First-principles data

NbTa$_2$ (P-3m1, #164) / r2SCAN meta-GGA / density of states at the Fermi level with spin-orbit coupling 1.20 per eV per atom / binding energy per atom relative to free atoms (SOC included) 7.14 eV per atom
LiTl4Np3Te8 (R-3m) / r2SCAN+rVV10 / E$_f$ -0.9 eV per atom
B$_2$CaCoFe (I-4m2, #119) / r2SCAN meta-GGA (remark: metallic, and in good metals electrons carry most of the heat) / Pugh ratio (K/G) 1.54 / longitudinal sound velocity 6.47 km s⁻¹ / transverse elastic wave velocity v$_t$ 3.82 km s⁻¹ / average elastic wave velocity v$_m$ 4.23 km s⁻¹ / θ$_D$ 540 K / κ$_L$,min 1.4 W/(m K)
IrRu$_2$Ti$_3$ (P4/mmm, #123) / r2SCAN meta-GGA (remark: metallic, and in good metals electrons carry most of the heat) / electronic thermal conductivity at 300 K from the Wiedemann–Franz law (PBEsol) 20 W/(m K) / Pugh ratio (K/G) 2.55 / longitudinal sound velocity 5.90 km s⁻¹ / transverse elastic wave velocity v$_t$ 2.99 km s⁻¹ / average elastic wave velocity v$_m$ 3.35 km s⁻¹ / θ$_D$ 409 K / κ$_L$,min 1.1 W/(m K)
AlGa$_2$Hf$_6$ (P-62m, #189) / r2SCAN meta-GGA / distance between the nearest hafnium and aluminum atoms 2.74 Å / distance between the nearest hafnium and gallium atoms 2.77 Å
FeInO$_3$ (Pnma, #62) / HSE06 hybrid DFT / calculated band gap E$_g$ 3.0 eV
Cl$_8$Li$_2$MnSn (P2/m, #10) / r2SCAN+U+rVV10 / valence-band separation E$_{v1}$ − E$_{v2}$ within the VBM spin channel 0.62 eV
Fe$_2$Zr$_5$ (C2/c, #15) / r2SCAN meta-GGA (remark: metallic, and in good metals electrons carry most of the heat) / Pugh ratio (K/G) 3.06 / longitudinal sound velocity 4.47 km s⁻¹ / transverse elastic wave velocity v$_t$ 2.13 km s⁻¹ / average elastic wave velocity v$_m$ 2.40 km s⁻¹ / θ$_D$ 264 K / κ$_L$,min 0.66 W/(m K)